[optB88-vdW//rev-vdW-DF2] MoO₂Cl₂* → MoOCl₂* + O* on Mo(110) with 6.2 × 10¹⁴ O atoms/cm² present beforehand, 1.12 nm² cell (remark: this method puts whole depositions too far uphill; the layer rearranges into a higher form than its reference, and a lower one may exist; an adsorbed state may be short-lived; it may split as it lands): reaction energy with each species adsorbed separately = 0.12 eV
[ωB97X-D3(BJ)] gaseous AlMe(OSiH3)⁻, singlet, anion of: methyl(siloxo)aluminium: d(Al–C) = 2.055 Å, d(Al–O) = 1.813 Å, C–Al–O angle = 98 °
[rev-vdW-DF2] unmodified copper (111), ordered monolayer of the alkyne C6H10 (R-C≡CH → RCC* + ½ H2, R = butyl), 3.64 molecules per nm², 1 per cell (remark: this kind of calculation missed its lab check): SAM thickness (uncoated surface's top atom to molecules' top atom, H atoms excluded) = 4.9 Å
[r²SCAN] ceria (CeO₂), In_Ce: QTAIM charge of the In atom with the defect in the +2 charge state = 2.02 e, QTAIM charge of the In atom with the defect in the +1 charge state = 2.03 e, QTAIM charge of the In atom with the defect in the -1 charge state = 2.02 e
[r2SCAN with semicore states] amorphous InGaZnO4 (cooled at 3 K/ps), O atom (bonded to 1 Ga and 2 Zn at 1.80 to 1.95 Å), defect-free, quenched sample 1 (remark: such values missed their lab check; a learned potential made the glass): nuclear quadrupole coupling constant C_Q of ¹⁷O = 2.78 MHz
[optB88-vdW//rev-vdW-DF2] splitting of adsorbed Al(CH₃CH(CH₂)CH₃)2Cl into surface-bound Al(CH₃CH(CH₂)CH₃)2 and one chlorine adatom on the aluminum-terminated (110) face of Al₃Ti (remark: the same calculation in rev-vdW-DF2 missed its lab check): reaction barrier measured from the adsorbed reactant = 0.35 eV, TS energy vs. gas-phase reactant = -1.14 eV
[ωB97M-V//ωB97X-D3(BJ)] dissociation of gaseous Ni(CO)₃(PH₃) into Ni(CO)₃ and PH₃ (remark: not checked against measurements): bond dissociation energy D_0 = 0.86 eV
[r2SCAN+rVV10 on r2SCAN geometries] Pb interstitial in a-InGaZnO₄, charge +2, Fermi level at mid-gap, mean over cells' lowest sites (remark: not checked against measurements; a learned potential made the glass): heat of solution relative to bulk Pb = -2.20 eV, E_sol (ref. free Pb atom) = -5.30 eV